First-principles data

Within HSE06, tetragonal GaAu2AsSe4 in I-4 (on the lattice of Ag2GaAsSe4) is found to have a mean distance to the nearest neighbour of 2.524 Å and a mean distance from the Au site to its 4 nearest neighbours of 2.639 Å.

tetragonal Cu2SrO4 in I4_1/a (+1.2% shear strain between [110] and [001]) was studied in r²SCAN, where its mean distance to the nearest neighbour equals 1.939 Å, its shortest distance from Sr to its first shell of neighbours equals 2.539 Å and its longest distance from Sr to its first shell of neighbours equals 2.610 Å.

Within r²SCAN, Hf4AuGeC2 in P-6m2 (+3% biaxial strain in the (0001) plane, other dimensions held) is found to have a mean distance to the nearest neighbour of 2.472 Å, a shortest distance from C to its first shell of neighbours of 2.309 Å and a longest distance from C to its first shell of neighbours of 2.344 Å.

HfTa2VC3 in R3m (+2% biaxial strain in the (0001) plane, other dimensions held) was studied in r²SCAN, where its mean distance to the nearest neighbour equals 2.188 Å, its shortest distance from Ta to its first shell of neighbours equals 2.237 Å and its longest distance from Ta to its first shell of neighbours equals 2.335 Å.

Within r²SCAN, orthorhombic Ga2NiBa in Cmcm (+3.38% shear strain between [001] and [010]) is found to have a mean distance to the nearest neighbour of 2.639 Å, a shortest distance from Ni to its first shell of neighbours of 2.446 Å and a longest distance from Ni to its first shell of neighbours of 2.497 Å.

Within HSE06, Na4ZnP2 in R-3m (on the lattice of Na4ZnAs2) is found to have a mean distance to the nearest neighbour of 2.674 Å and a mean distance from the P site to its first shell of neighbours of 2.234 Å.

AgMn2SbTe4 in I-42m (on the lattice of AgCu2SbTe4) was studied in r²SCAN, where its mean distance to the nearest neighbour equals 2.643 Å and its mean distance from the Mn site to its 4 nearest neighbours equals 2.604 Å.

tetragonal ZnMgCaSi2 in I-4m2 (on the lattice of CaAgZnSi2) was studied in r²SCAN, where its mean distance to the nearest neighbour equals 2.583 Å and its mean distance from the Mg site to its 4 nearest neighbours equals 2.555 Å.

Within PBEsol, cubic Zn3Sn in Pm-3m (on the lattice of SnNi3) is found to have a mean distance to the nearest neighbour of 2.600 Å and a mean distance from the Zn site to its 12 nearest neighbours of 2.600 Å.

Within r²SCAN, trigonal Ga2Ni2LaMg in P-3m1 (+2.4% biaxial strain in the (0001) plane, other dimensions held) is found to have a mean distance to the nearest neighbour of 2.617 Å, a shortest distance from Mg to its first shell of neighbours of 2.682 Å and a longest distance from Mg to its first shell of neighbours of 2.868 Å.

monoclinic Pt3PdCo4 in Cm (+0.75% shear strain between [100] and [010]) was studied in PBEsol, where its mean distance to the nearest neighbour equals 2.466 Å, its shortest distance from Pt to its first shell of neighbours equals 2.574 Å and its longest distance from Pt to its first shell of neighbours equals 2.878 Å.

Within r²SCAN, a two-dimensional (2D) nanosheet of ordered TiS0.5Se1.5 is found to have a mean distance to the nearest neighbour of 2.486 Å, a height between the outermost atoms of 3.087 Å, a lattice constant a of 3.523 Å, a lattice constant b of 6.103 Å and a mean distance from the Ti site to its 6 nearest neighbours of 2.523 Å.

Co7Au in Fm-3m (on the lattice of Co7Cu) was studied in r²SCAN, where its mean distance to the nearest neighbour equals 2.488 Å and its mean distance from the Au site to its 12 nearest neighbours equals 2.488 Å.

monoclinic ordered TiSi0.5Ge0.5 in C2/m (+1% biaxial strain in the (100) plane, other dimensions held) was studied in r²SCAN, where its mean distance to the nearest neighbour equals 2.629 Å, its shortest distance from Ge to its first shell of neighbours equals 2.637 Å and its longest distance from Ge to its first shell of neighbours equals 3.157 Å.

orthorhombic Pd2Fe5Mn in Pmmm (+2% biaxial strain in the (001) plane, other dimensions held) was studied in r²SCAN, where its mean distance to the nearest neighbour equals 2.578 Å, its shortest distance from Fe to its first shell of neighbours equals 2.540 Å and its longest distance from Fe to its first shell of neighbours equals 3.276 Å.

Within r²SCAN+rVV10, trigonal disilicon tritelluride in P-31m (+2.25% shear strain between [1-100] and [11-20]) is found to have a mean distance to the nearest neighbour of 2.532 Å, a shortest distance from Si to its first shell of neighbours of 2.286 Å and a longest distance from Si to its first shell of neighbours of 2.866 Å.

Within r²SCAN, Cs2TcF6 in P-3m1 (+0.75% shear strain between [1-100] and [0001]) is found to have a mean distance to the nearest neighbour of 2.204 Å, a shortest distance from Tc to its first shell of neighbours of 1.946 Å and a longest distance from Tc to its first shell of neighbours of 1.946 Å.

Within r²SCAN, low-temperature monoclinic barium bismuthate in P2_1/c (+3% biaxial strain in the (001) plane, other dimensions held) is found to have a mean distance to the nearest neighbour of 2.302 Å, a shortest distance from Bi to its first shell of neighbours of 2.141 Å and a longest distance from Bi to its first shell of neighbours of 2.378 Å.

cubic Li7Pt in Fm-3m (+3% biaxial strain in the (001) plane, other dimensions held) was studied in r²SCAN, where its mean distance to the nearest neighbour equals 2.840 Å, its shortest distance from Li to its first shell of neighbours equals 2.840 Å and its longest distance from Li to its first shell of neighbours equals 2.882 Å.

Within HSE06, beta-copper gallium oxide (-2.4% biaxial strain in the (010) plane, other dimensions held) is found to have a mean distance to the nearest neighbour of 1.874 Å, a shortest distance from Cu to its first shell of neighbours of 2.013 Å and a longest distance from Cu to its first shell of neighbours of 2.238 Å.

Within r²SCAN, Zn3CdGa2N2O4 in P1 (+1.5% uniaxial strain along [100], other dimensions held) is found to have a mean distance to the nearest neighbour of 1.951 Å, a shortest distance from N to its first shell of neighbours of 1.888 Å and a longest distance from N to its first shell of neighbours of 2.185 Å.

trigonal Nb3S5Se in P3m1 (on the lattice of Re3S5Se) was studied in r²SCAN+D3(BJ), where its mean distance to the nearest neighbour equals 2.465 Å and its mean distance from the Nb site to its 6 nearest neighbours equals 2.474 Å.

Within PBEsol, trigonal ordered Ga0.25Al0.75As0.25Sb0.75 in P3m1 (+2% biaxial strain in the (10-10) plane, other dimensions held) is found to have a mean distance to the nearest neighbour of 2.617 Å, a shortest distance from Sb to its first shell of neighbours of 2.661 Å and a longest distance from Sb to its first shell of neighbours of 2.719 Å.

orthorhombic SnHg5Se5Te in Pmm2 (on the lattice of Hg5ZnSe5Te) was studied in r²SCAN, where its mean distance to the nearest neighbour equals 2.645 Å and its mean distance from the Sn site to its 4 nearest neighbours equals 2.903 Å.